Calculated properties

At the HSE06 level, CoCaGe (#12) (at 6 GPa) shows an average DOS within approximately ±0.2 eV of the Fermi level of 0.066 states/eV per atom, a Hill shear modulus of 43.91 GPa, a polycrystalline Young's modulus (Hill) of 109.7 GPa, an enthalpy relative to the P4/nmm phase of 122.9 meV/atom, a Poisson's ratio ν_H in the Hill approximation of 0.248 and a longitudinal sound velocity v_l (polycrystalline) of 4.989 km s⁻¹.